Computed values

* gas-phase reaction Hf(CH3O)3Cp + Si(OH)3(Si(OH)3) → Hf(Si(OH)3)(CH3O)2Cp + Si(OH)3(OCH3), second reactant: a molecular model of an oxygen vacancy, which is an Si-Si bond; surface modeled: silica: ωB97M-V//ωB97X-D3(BJ) (remark: another of the model's groups binds in the highest saddle, which may lie too low) ratio of the Eckart tunneling-corrected to the uncorrected rate constant for the highest TS at 100 °C 1, ratio of the Eckart tunneling-corrected to the uncorrected rate constant for the highest TS at 200 °C 1, ratio of the Eckart tunneling-corrected to the uncorrected rate constant for the highest TS at 300 °C 1, ratio of the Eckart tunneling-corrected to the uncorrected rate constant for the highest TS at 400 °C 1
* amorphous InGaZnO4 slab bearing 6.9 OH per square nanometer of surface, band of the bend of OH bonded to Ga and In (the lower in wavenumber of 2 such; one mode per cell) at the reacting site before the step O-H* + O-MoO2Cl* → (O)2MoO2* + HCl (earlier: MoO2Cl2 binds at O-H and loses Cl as HCl), 1.2 nm² cell: r2SCAN+rVV10 (remark: such values missed their lab check in r2SCAN+rVV10; one small patch, and a learned potential made the glass) harmonic vibrational frequency 681 cm^-1, harmonic wavenumber with deuterium substituted for hydrogen 488 cm^-1
* amorphous multicomponent oxide with In, Ga and Zn cations in a mole ratio of 3:2:1, O atom (bonded to 2 In and 2 Zn at 1.93 to 2.22 Å), defect-free, quenched sample 4: r2SCAN with semicore states (remark: such values missed their lab check; a learned potential made the glass) oxygen-17 quadrupolar coupling C_Q 2.53 MHz
* adsorbate-free Cu(111), reaction Si2H6 → SiH3* + SiH3* (dissociative adsorption), 0.88 nm² cell: rev-vdW-DF2//r2SCAN+rVV10 (remark: not checked against measurements) adsorption energy prior to reaction, negative for binding -0.85 eV, reaction energy relative to the separated reactants -0.71 eV, reaction energy ΔE, separated reactants → product, at the most favorable site found -1.16 eV
* adsorbate-free Mo(110), Si atom (bonded to H and Cl, and to 3 Mo of the surface) of intact adsorbed SiH3Cl, coverage 0.89 per nm²: r2SCAN ΔSCF on r2SCAN+rVV10 geometries (remark: not checked against measurements; at best metastable, as a reacted form is lower) ΔBE(Si 2p3/2) vs. Si bonded to 3 H and Cl in SiH3Cl(g) (adsorbate-free surface work function added) -2.71 eV, initial-state part of the Si 2p3/2 shift (relative to Si bonded to 3 H and Cl in gaseous SiH3Cl, after adding the adsorbate-free surface's work function) 0.80 eV, final-state (screening) part of the Si 2p3/2 shift (relative to Si bonded to 3 H and Cl in gaseous SiH3Cl, after adding the adsorbate-free surface's work function) -3.51 eV
* La-doped t-HfO2 (P42/nmc, 12.5% cation substitution, 3.12% of O sites vacant for charge compensation, dopants filling successive cation planes normal to the polar-phase c axis), stress-free, Hf28La4O62 cell: DFT-LDA (remark: not checked against measurements; the tetragonal cell is distorted, and is tetragonal only on average; the cell is held, and may deform if free) average high-frequency dielectric constant ε∞ 5.12
* ordered Hf0.5Zr0.5O2 (Pc, #7), Y dopant on a Zr site neighboring a C dopant on an O site, polar orthorhombic phase, Hf and Zr in alternate (001) planes, charge +2, spin 1/2, on the O site with 2 Hf and 2 Zr at a mean 2.19 Å, about C1 symmetry, nucleus: Y with 7 O at 2.11 to 2.82 Å, part of the defect, 3.3 Å from the atom with the most spin: HSE06 hybrid DFT spin density integrated over the atom's Voronoi cell -0.002 electrons, d-orbital spin population in the atom's PAW sphere -0.001 electrons
* the reaction CH2NH2* → CH2NH* + H* on Al-terminated Ni2Al3(10-11): harmonic transition-state theory on optB88-vdW//rev-vdW-DF2 (remark: the same calculation in rev-vdW-DF2 missed its lab check on barriers) log10(k1/s⁻¹), forward step, T = 200 °C 4.7, log10(k1/s⁻¹), forward step, T = 300 °C 6.2, log10(k1/s⁻¹), forward step, T = 400 °C 7.2, log₁₀(k_−1/s⁻¹), reverse step, per site with θ = 1 for each reacting adsorbate, T = 300 °C 1.0
* clean (0001) surface of ruthenium, one impact of a neutral 50 eV Ar atom, incident along the normal, on a line that passes 1.49 Å from Ru at the top and 1.54 Å from Ru at the top, slab at 0 K, at the moment of the greatest force on the projectile: r2SCAN molecular dynamics (remark: one trajectory, not a mean) force experienced by the projectile 28.4 eV/Å, projectile–nearest Ru distance 1.65 angstrom, depth of the projectile relative to the highest host atom (positive below, negative above) -0.59 angstrom, E_kin,proj 27.41 eV
* bare tetragonal SrTiO3(001), SrO-ended, ordered monolayer of the phosphonic acid C12H27O3P (R-PO(OH)2 → RPO3H* + H*, R = dodecyl, H* on a surface anion), 4.95 molecules per nm², 3 per cell: rev-vdW-DF2 (remark: this kind of calculation missed its lab check; such changes were mostly too negative) ΔWF upon coating (vacuum-level offset, band bending not included) 1.71 eV
* amorphous multicomponent oxide with In, Ga and Zn cations in a mole ratio of 3:1:1, O atom (bonded to 4 In; 3.84 Å from the defect) at an O vacancy (charge 0; the missing O was bonded to 2 In and 2 Zn; nearest metals In at 1.6 Å, In at 1.8 Å, Zn at 2.3 Å, Zn at 2.5 Å and Zn at 3.2 Å): r2SCAN meta-GGA (remark: not checked against measurements; a learned potential made the glass; includes a lasting rearrangement of the glass; with the core hole its sign may differ) initial-state contribution to the O 1s binding energy shift from the average over O atoms in the defect-free film 0.24 eV, initial-state O 1s core-level binding energy shift relative to the same atom in the defect-free structure -0.16 eV
* the first intermediate in the aqueous cleavage of the Si-Si bond of Si(OH)3-SiH2F (a cluster model of silicon) by HF, 3 further explicit waters, etchant at 1 mol/L, associative path; at this point: adduct: ωB97M-V/SMD//B3LYP-D4 Wiberg bond index of the Si–Si bond to the leaving group 0.85, net atomic charge of the silicon centre from intrinsic atomic orbitals 1.54 e, leaving Si atom charge (IAO) 0.78 e, Wiberg bond order of the new Si–F bond 0.43
* an antiparallel bilayer of WGe2N4 sliding from AbBcBbA BaAcAaB to AbBcBbA CbBaBbC stacking, sites lettered from the bottom, anions in capitals: optB86b-vdW (remark: not checked against measurements) lattice constant (fixed at the monolayer value) 3.009 angstrom, peak interlayer shear stress (out of AbBcBbA BaAcAaB stacking) 1130 MPa
* adsorbate-free Co(0001), reaction Ti(NMe2)3* → Ti(NMe2)2* + NMe2* (further dissociation; following Ti(NMe2)4 → Ti(NMe2)3* + NMe2*; the grafted Ti is bonded to three Co of the surface), 0.84 nm² cell: RPBE//r2SCAN+rVV10 (remark: not checked against measurements) forward activation energy 1.65 eV, reverse activation energy 0.25 eV
* non-crystalline Ga2O3, O atom (bonded to 3 Ga; 3.50 Å from the defect) at an O vacancy (charge +2; the missing O was bonded to 3 Ga; nearest metals Ga at 1.8 Å, Ga at 2.1 Å, Ga at 2.4 Å, Ga at 2.8 Å and Ga at 3.3 Å): HSE06 on r2SCAN geometries (remark: such values missed their lab check; a learned potential made the glass; the structure isn't a minimum in HSE06; includes a lasting rearrangement of the glass) oxygen-17 quadrupolar coupling C_Q 5.85 MHz
* adsorbate-free W(110), reaction SiH3(NiPr2) → SiH3* + NiPr2* (dissociative adsorption), 1.13 nm² cell: RPBE//r2SCAN+rVV10 (remark: not checked against measurements) adsorption energy prior to reaction, negative for binding -2.03 eV, reaction energy relative to the separated reactants -1.00 eV, reaction energy ΔE, separated reactants → product, at the most favorable site found -1.64 eV